DFT results

formula & space group & case & method & remark & result \\
\hline
Ca3Pt6PdB2 & C2/m & Au substituting for Pt, 1 in 18 & MS-B86bl & doubtful: it includes the strain energy of another functional's geometry & substitution energy 0.79 eV \\
NbVN$_2$ & No. 187 & B substitutional on N (next to 6 V), 1/24 substitution & r2SCAN+D3(BJ)-ATM & - & density of states within about 0.4 eV of the Fermi energy 0.353 states/eV per atom \\
SnSi$_{11}$ & No. 21 & neutral Sn on the Si site (site 5 of 5), 24-atom supercell & DFT (r2SCAN) & - & mean outward displacement of first-shell atoms from the defect site 0.161 Å; max. displacement of host atoms 0.168 Å \\
In$_5$Ga$_2$P$_5$As$_2$ & No. 8 & neutral Ga on the In site (site 3 of 5), pure-element reservoirs, 42-atom supercell & DFT-LDA & doubtful: it includes the strain energy of another functional's geometry & ΔE$_f$ -0.13 eV \\
Ru2RhCoAl4 & R3m & - & SevenNet-0 (machine-learned potential) & - & G$_{Hill}$ 56.89 GPa; Young's modulus (Voigt–Reuss–Hill average) 154.8 GPa; second-order elastic constant C$_{11}$ 272.4 GPa; second-order elastic constant C$_{12}$ 146.0 GPa; second-order elastic constant C$_{13}$ 134.7 GPa; second-order elastic constant C$_{33}$ 293.7 GPa \\
Sr$_2$Zn$_4$AlSn$_3$ & No. 115 & Y substitutional on Sr, 1/8 substitution & DFT (PBEsol) & - & density of states within about 0.4 eV of the Fermi energy 0.237 states/eV per atom \\
Cu5Sn & Cmmm & (100) surface, 5.7 Å film & DFT (PBEsol) & - & surface energy γ 1.41 J m⁻² \\
Heusler ZrAu$_2$In & No. 225 & neutral Au vacancy, pure-element reservoirs, 32-atom supercell & MACE-MPA-0 (machine-learned potential) & - & ΔE$_f$ 0.93 eV \\